Formula	Functional	Remark	Surface reaction energy ΔE, each adsorbate in its own cell [eV]
SiHN(CH$_{3}$)$_{2}$* → N(CH$_{3}$)$_{2}$* + SiH* on Mo(321)	rev-vdW-DF2	not checked against measurements	-0.75
H-transfer step from adsorbed CHOH to the Ru(10-15) surface, CHOH* → HCO* + H*	r2SCAN+rVV10//rev-vdW-DF2	not checked against measurements	-1.01